Within ωB97M-V//PBE0-D3(BJ), the gas-phase reaction GaCl2(NHMe) → GaCl2 + NHMe (remark: not checked against measurements) is found to have a bond dissociation enthalpy at 298 K of 330.2 kJ/mol, a Gibbs energy of reaction at 298 K and 1 bar of 279 kJ/mol, a Gibbs energy of reaction at 500 K and 1 bar of 243 kJ/mol and a Gibbs energy of reaction at 700 K and 1 bar of 207 kJ/mol.

The reaction [C6H5N]H* + Hf(NMe2)4 → [C6H5N]Hf(NMe2)3* + HNMe2 (Hf(NMe2)4 = tetrakis(dimethylamido)hafnium) at a full inhibitor layer of aniline (bound by aniline → C6H6N* + ½ H2; 1.9 per nm²) on bare Ru(0001) (1.57 nm² cell, gas at 10 Pa) was studied in transition-state theory on rev-vdW-DF2//r2SCAN+rVV10 (remark: not checked against measurements; with estimated vibrations), where its log10 of the rate constant of the reaction from the adsorbed state in s⁻¹ (250 °C) equals 7.4.

the gas-phase reaction TaCl4 → TaCl3 + Cl was studied in PBE0-D3(BJ) (remark: a ground state's spin is unsure), where its reaction enthalpy at 298 K equals 430.7 kJ/mol and its reaction entropy at 298 K and 1 bar equals 125 J/(mol K).

a Si dangling bond (backed by two O and one Si) near the interface of SiO2 on Si(110) (1.4 Å into the amorphous SiO2 from interface 1, total charge 0, reaction: Si• + H2O → Si-OH + H) was studied in HISS (remark: one path at one site in one model; the released atom ends up bonded, not free; an end point may not be fully relaxed; more than one step, with one saddle converged; not checked against measurements), where its reverse barrier equals 1.16 eV.

the unimolecular dissociation pathway In(O2CH)3⁻ → O2CH⁻ + In(O2CH)2 in vacuum was studied in ωB97M-V//ωB97X-D3(BJ) (remark: not checked against measurements), where its dissociation energy at 0 K equals 1.98 eV.

A surface Ta atom (bonded to 5 N, and to Cl of the adsorbate; 0.6 Å below the adsorbate-free surface's top heavy atom) beside reacted ClF3 (split into Cl (on Ta) and 3 × F (on Ta)) on bare cubic TaN(100), distorted (coverage 0.65 per nm²) was studied in PBEsol ΔSCF on r2SCAN+rVV10 geometries (remark: its lab check passed, but had no case like this; the thin slab distorts; the surface is metastable, as it has a lower form; the slab is probably too thin, so it may be 0.4 eV off; its calibration, in a metal, may not carry over; other products may be lower), where its core-level Ta 4f7/2 binding energy (from the Fermi level, calibrated to one measured line) equals 23.97 eV.

orthorhombic B2 Co1 Mo2 (space group Immm, No. 71) was studied in RPBE (remark: not checked against measurements), where its Fermi surface area summed over both spins equals 27.6 Å⁻², its mean Fermi velocity equals 3.57 ×10⁵ m/s and its density of states at the Fermi level equals 0.559 states/(eV atom).

missing oxygen atom in a low-density amorphous InGaZnO4 network of 5.24 g/cm³ (168-atom sample no. 1) was studied in HSE06 (remark: a learned potential made the glass; not checked against measurements; the RPA puts such levels lower in energy), where its transition level below conduction band (+2/0, between each charge's most stable site) equals 0.19 eV.